Simulation summary

According to rMS-RPBEl, Ga3InP2As2 (P-4m2, tetragonal) (remark: doubtful: it includes the strain energy of another functional's geometry) has a formation energy of -0.31 eV/atom. According to r²SCAN, Hf4Co2NiPd (Pmm2) (1 + 1 superlattice) has a formation energy of -0.44 eV/atom. According to HSE06, TiCd (P4/nmm) (remark: doubtful: it includes the strain energy of another functional's geometry) has a formation energy of -0.06 eV/atom. At the GGA-PBEsol level, InAu3Sb (Pmmn) shows a formation energy of -0.10 eV/atom. According to AM05, Hf2YN3 (P-3m1, trigonal) (remark: doubtful: it includes the strain energy of another functional's geometry) has a formation energy of -2.06 eV/atom. At the LDA level, FeVNb (Pmmn, orthorhombic) (superlattice with a 2 + 2 repeat) shows a formation energy of -0.11 eV/atom. At the PET-OMat-S (machine-learned potential) level, Cr2MoTaC2 (Pm, monoclinic) shows a formation energy of -0.23 eV/atom. According to HSE06, rock-salt YN (Fm-3m) has a formation energy of -1.90 eV/atom. When YN (Fm-3m) is measured, the formation enthalpy is -71.5 kcal/mol (fcc, 298 K). At the r²SCAN level, TiNbIr2SiGe (P3m1) (1 + 1 superlattice) (remark: doubtful: the cells may differ in a second way, such as a distortion that only some of them made, so their differences needn't come from the stated change) shows a formation energy of -0.77 eV/atom. According to GGA-PBEsol, SnCu4GeS2Te4 (Pmn2_1, orthorhombic) (superlattice with a 2 + 2 repeat) has a formation energy of -0.15 eV/atom. At the r2SCAN+D3(BJ) level, SnZrS2TeSe (Pm, monoclinic) (superlattice with a 1 + 1 repeat) shows a formation energy of -0.96 eV/atom. At the AM05 level, CuInSeS (I212121) (1 + 1 superlattice) shows a formation energy of -0.41 eV/atom.